Simulation summary

DFT (PBEsol) run on (110) Ag4 Cu1 La5 surface (P4/mmm, No. 123), 7.8 Å film finished: surface energy γ = 0.90 J/m2
optB88-vdW run on alpha-SrTa₂O₆, Br substitutional on O (site 2 of 4), 1 in 24 (remark: doubtful: the moment doesn't fit the electron count, so bands are partly filled on this k-mesh) finished: net μ_spin per cell = 0.748 Bohr magnetons, maximum local spin moment = 0.217 Bohr magnetons
DFT (r2SCAN) run on WMo2Al8 (C2/m), Ga substituting for Al (next to 8 Al, 3 Mo and 1 W), 1 in 24 finished: substitutional energy = 0.29 eV
hybrid DFT (HSE06) run on (101̄0) Pt3 Rh1 surface (R3̄m, No. 166), 7.9 Å film finished: N(E) within ~0.2 eV of EF = 1.039 states/eV per atom
LAK run on (112̄0) Al1 B1 N2 surface (R3m, No. 160), 5.7 Å film finished: ionization potential (IP) = 5.54 eV
hybrid DFT (HSE06) run on (010) Gd2 O1 S2 surface (P2₁/c, No. 14), 10.4 Å film finished: magnetic moment = 2.80 μ_B/atom
DFT (r2SCAN) run on Co8 Sc1 Ti3 (R3m, No. 160) (remark: doubtful: a missing or small moment may come from starting with too little spin, or none) finished: volume = 12.1 Å³ per atom
HSE03 run on ScIn3AlN5 (Imm2), (100) surface, 6.9 Å film finished: calculated band gap Eg = 1.22 eV
HISS run on Cs2BaI4 (C2/m), (010) surface, 5.1 Å film finished: calculated band gap Eg = 5.26 eV
OFR2 run on Co1 In5 La1 (P4/mmm, No. 123), neutral La-on-In antisite (12-fold site), 28-atom cell, from the pure elements (remark: doubtful: it includes the strain energy of another functional's geometry) finished: formation energy E_f = 0.92 eV
DFT (PBEsol) run on Ir8 Mn1 (I4/mmm, No. 139), Fe substitutional on Ir (next to 10 Ir and 2 Mn), 1 in 24 finished: lattice parameter along the a axis = 8.039 angstrom, c-axis length = 3.796 angstrom, average nearest-neighbor distance at the 12-coordinate dopant site = 2.660 angstrom, relative change in mean atomic volume = -0.843 %
DFT (PBEsol) run on Ag4 Au3 Pt1 (P1̄, No. 2), neutral Ag vacancy (next to 6 Ag, 5 Au and 1 Pt), 32-atom cell finished: N(E) within ~0.4 eV of EF = 0.341 states/eV per atom